First-principles data

Ca6RuO8 (space group Fm-3m) | r²SCAN | G: 71 GPa | modulus of elasticity: 176 GPa
ZnTe (space group F-43m) | r2SCAN, without spin-orbit coupling, over all directions | CBM effective mass: 0.12 m_0 [experimental value: electron mass 0.122 m_e (cubic)]
monoclinic Zr5O2N5 (space group C2/m, monoclinic), (101) face | r²SCAN | E_vac − EF: 3.71 eV
orthorhombic cesium sulfide Cs2S3 (space group Cmc2_1, orthorhombic) | r2SCAN+rVV10 | formation energy: -1.02 eV atom⁻¹
monoclinic platinum silicide Pt3Si4 (space group C2/m, monoclinic), (20-3) face | r²SCAN | E_vac − EF: 4.78 eV
CaCu4Al8 (space group I4/mmm), (110) surface | r²SCAN | surface formation energy: 1.29 J/m^2
rhombohedral ordered MgTe0.25Se0.75 (space group R3m, rhombohedral) | r2SCAN+rVV10 | BTE-calculated LTC along the a axis at 300 K using r2SCAN: 13.27 W/m-K | BTE-calculated b-direction phonon thermal conductivity κph at 300 K in r2SCAN: 13.27 W/m-K | κL along c at 300 K (r2SCAN-BTE): 8.16 W/m-K | cutoff MFP giving half of the total lattice thermal conductivity at 300 K by the BTE with the r2SCAN meta-GGA: 63.7 nm | mean κ_lat at 300 K with no phonon–isotope scattering (r2SCAN phonon BTE): 12.38 W/m-K | four-phonon (4ph) share of scattering among the phonons responsible for heat transport at 300 K from the Peierls–Boltzmann equation in r2SCAN: 17.1 %
orthorhombic ordered ZrGe0.5Si1.5 (space group Pmmn, orthorhombic) | phonons alone in r2SCAN, at 300 K | electron MFP at 300 K (r²SCAN, incl. SOC correction if any): 14.1 nm | resistivity due to phonon scattering at 300 K, calculated with the r2SCAN functional and any correction for spin-orbit interaction: 18.75 μΩ-cm
cubic manganese iron silicide MnFeSi2 (space group Fm-3m, cubic) | r²SCAN | G: 135 GPa | modulus of elasticity: 345 GPa
CuMg2V2O8 (space group P21/c) | r²SCAN (remark: the magnetic order is undecided) | maximum on-site magnetic moment: 0.67 μB | μ_0M_s: 0.08 T | lowest energy among non-FM spin configurations, referenced to FM: 0.0 meV per magnetic atom
monoclinic bismuth scandium sulfide Bi3ScS6 (space group P2_1/m, monoclinic) | r2SCAN+rVV10 | magnetic moment per atom: 0.00 μB per atom
Ca2Ge (space group Pnma) | r²SCAN | B0: 38 GPa
orthorhombic ordered Mg0.75Hg0.25S (space group Pmn2_1, orthorhombic), (010) face | r²SCAN | valence band maximum below the vacuum level: 6.60 eV
Ti4MoCo3 (space group P4/mmm) | r²SCAN | crystal density: 6.90 g cm⁻³ | E_compound − E_competing phases: 30 meV atom⁻¹ | cohesive energy (E_coh): 5.12 eV atom⁻¹ | density of states at the Fermi energy: 0.66 per eV per atom
orthorhombic hafnium nickel silicide Hf3Ni2Si3 (space group Cmcm, orthorhombic) | r²SCAN | theoretical band-gap energy: 0.00 eV
orthorhombic CsNO3 (space group Pmmn, orthorhombic) | HSE | theoretical band-gap energy: 5.23 eV
rhombohedral Ag-Cd compound Ag6Cd (space group R-3, rhombohedral), (21-30) face | r²SCAN | surface formation energy: 0.93 J/m^2
cristobalite-like BPO4, gap: HSE06, wavelength: 589, thickness: 500 | r2SCAN with independent particles and HSE06's gap, at 589 nm | index of refraction at λ = 589 nm (if hν is below the direct bandgap): 1.594 | birefringence Δn at 589 nm for a photon energy below the direct gap: 0.013
cubic ordered Ba0.25Sr0.75O (space group Pm-3m, cubic) | DD-r2SCANH with spin-orbit coupling | bandgap difference (lowest direct − fundamental, DD-r2SCANH): 0.00 eV
hexagonal Sc-Hf compound ScHf (space group P-6m2, hexagonal) | isotropic Eliashberg theory in r2SCAN | isotropic Migdal–Eliashberg critical temperature: 2.3 K
Pb2Sb2O7 (space group Ima2) | r2SCANh | theoretical band-gap energy: 3.24 eV
orthorhombic Cu2ZnSnSe2S2 (space group Fmm2, orthorhombic) | r²SCAN | theoretical minimum direct energy gap: 0.13 eV
orthorhombic palladium chromium oxide PdCr2O6 (space group Pnnm, orthorhombic) | r2SCAN+U | magnetic moment per atom: 0.00 μB per atom
tetragonal Mn-Fe-Ga compound MnFeGa (space group P4/mmm, tetragonal) | r²SCAN | formation energy: -0.04 eV atom⁻¹
Nb3Al2C (space group P4132), (310) surface | r²SCAN | E_vac − EF: 4.13 eV
orthorhombic ordered Hg0.25Zn0.75Te (space group Pmn2_1, orthorhombic) | HSE | theoretical band-gap energy: 1.65 eV
Ag2InGaTe4 (space group I-4) | self-consistent phonons (a learned potential corrected by r2SCAN+rVV10, on DFT's structure as the potential relaxed it when warm) | lowest temperature of dynamical stability from SCPH with an r2SCAN-corrected MLIP: 0.0 K | degree of anharmonicity σ at 300 K from SCPH with a machine-learned potential corrected to r2SCAN, neglecting zero-point vibrations: 0.29 | static frequency of the softest cell-doubling mode at 300 K (SCPH, r2SCAN-corrected potential): 23 cm-1 | lowest static optical phonon frequency at Γ (SCPH, r²SCAN-corrected potential, 300 K): 24 cm-1 | lowest optical phonon frequency at q = 0 in the static limit, if the mode is polar, at 300 K from SCPH with a machine-learned potential corrected to r2SCAN: 24 cm-1 | static frequency of the softest supercell mode at 300 K from SCPH with an r2SCAN-corrected MLIP: 20 cm-1
AuBr2 (space group C2/m) | r2SCAN+rVV10 | atomic volume: 28.5 Å³/atom
fluorite CdF2 (space group Fm-3m) | HSE | theoretical band-gap energy: 5.12 eV [experimental value: band gap 8.0 eV (approximate)]
RhBO3 (space group R-3c), wavelength: 589 | HSE06 with independent particles, at long wavelengths | independent-particle refractive index n(λ → ∞) from the HSE06 band structure: 2.214 | zero-frequency IPA birefringence from the HSE06 band structure: 0.082
TeSe5 (space group C2) | rev-vdW-DF2 | atomic volume: 26.5 Å³/atom
Ba3Pd6Tl5 (space group Immm) | r²SCAN | magnetic moment per atom: 0.00 μB per atom